| Formula | System | Functional | Remark | Segregation energy from the film's middle (negative if favorable) [eV per Lu] |
|---|---|---|---|---|
| free-standing TiO2 in the rutile structure (P42/mnm, (110) slab, thickness = 6 cation layers) | 2×1 cell, bare, doped with 2 Lu for Ti and 1 O vacancy per 38 Å² cell, dopants in the outermost cation layer | r2SCAN+rVV10 | this method missed its lab check | -0.630 |